First-principles data

| Formula | System | Functional | Remark | Nearest-neighbor S-Cu distance (shortest) [Å] | Bader charge of the S solute [e] | Normal expansion relative to the clean grain boundary [Å] |
|---|---|---|---|---|---|---|
| S at the Σ13 (320)[001] symmetric tilt grain boundary in fcc Cu | substituting for Cu, 4.34 solute atoms per nm² | r2SCAN | the solute changed the boundary's structure | 2.22 | -0.80 | 0.05 |